Simulation summary

dicobalt boride [P6₃/mmc], constrained to the Pt₂B lattice; r2SCAN meta-GGA; magnetic moment: 0.94 μB per atom; vs expt.: unstrained Co2B (Al2Cu type, I4/mcm): saturation moment per atom = 0.507 μB (bulk magnetic measurements)
RuPt₄NiSi₄ [Amm2], ε = +1% along [100], all other strain components zero; PET-OMat-S (machine-learned potential); energy relative to the unstrained cell: 1.448 meV/atom; uniaxial stress, positive in tension: 3.137 GPa
YRu [Pm3̄m], -1.5% [111] uniaxial strain; MN12-SX; density of states within about 0.2 eV of the Fermi level: 0.453 states/eV per atom; mean Fermi velocity: 9.928 10⁵ m/s
Sr3Al3Si2SbO14 [P321], -1.5% biaxial strain in the (0001) plane; r2SCAN meta-GGA; volume: 12.5 Å³ per atom